In3PAs2 [P3m1, #156], P3m1 order with 17% unlike pairs; GFN1-xTB (tight binding); energy relative to the ordered P63mc structure 2.414 meV atom⁻¹
NbSiC2 [P3m1, #156], P3m1 order with 25% unlike pairs; PET-MAD-S 1.6 (machine-learned potential); energy relative to the ordered P63mc structure -76.20 meV atom⁻¹
HgMgSe2 (mercury magnesium selenide) [P3m1, #156], P3m1 order with 38% unlike pairs; DFT (PBEsol); energy relative to the ordered P63mc structure -4.168 meV atom⁻¹
SnSiC2 [P3m1], P3m1 order with 12% unlike pairs; r2SCAN meta-GGA (remark: doubtful: it includes the strain energy of another functional's geometry); energy relative to the ordered P63mc structure 25.54 meV atom⁻¹
Ga2AlN3 (gallium aluminum nitride) [P3m1, #156], P3m1 order with 33% unlike pairs; HSEsol (remark: doubtful: it includes the strain energy of another functional's geometry); energy relative to the ordered P63mc structure -0.061 meV atom⁻¹
TaGeC2 [P3m1, #156], P3m1 order with 12% unlike pairs; MACE-MPA-0 (machine-learned potential); energy relative to the ordered P63mc structure -83.34 meV atom⁻¹
Zn2SSe [P3m1, #156], P3m1 order with 12% unlike pairs; PET-OMat-S (machine-learned potential); energy relative to the ordered P63mc structure -0.547 meV atom⁻¹
WSeTe [P-3m1], P-3m1 order with 10% unlike pairs; optB86b-vdW (remark: doubtful: it includes the strain energy of another functional's geometry); energy relative to the ordered P63mc structure 5.002 meV atom⁻¹